Simulation summary

Formula & Space group & System & Theory & Einstein frequency along the stiffest axis (all other atoms fixed) [cm-1] & Single-atom vibrational frequency along the axis of intermediate stiffness with all other atoms frozen [cm-1] & Single-atom vibrational frequency in the softest direction with all other atoms frozen [cm-1] & Einstein frequency along the stiffest axis (all other atoms fixed, 72-site supercell, single k-point) [cm-1] \\
\hline
wurtzite GaN & P6_3mc & Cl-for-N substitution, charge +2, C3v symmetry, atom: the defect's Cl, with 4 Ga as neighbours & r2SCAN & 273 & 268 & 267 & 279 \\